First-principles data

Crystal	Symmetry	System	Method	Result
ScAl2N3	Imm2	-	DFT (r2SCAN)	lowest zone-centre optic mode frequency (negative when imaginary) 217.4 1/cm; mean phonon thermal conductivity κph at a temperature of 300 K 78.13 W/(m K); mean phonon thermal conductivity κph at 300 K, excluding phonon-isotope scattering 78.19 W/(m K)
YAu2Ge2	I4/mmm	-	DFT (r2SCAN)	lowest zone-centre optic mode frequency (negative when imaginary) 15.69 1/cm
RbAgH2Cl4	I222	in the RbAgH2Br4 lattice	DFT (r2SCAN)	lowest zone-centre optic mode frequency (negative when imaginary) -87.33 1/cm; mean high-frequency relative permittivity 2.457; static refractive index n(0) averaged over directions 1.567
AgBSe2	C2/m	-	PET-MAD-S 1.6 (machine-learned potential)	lowest zone-centre optic mode frequency (negative when imaginary) 60.72 1/cm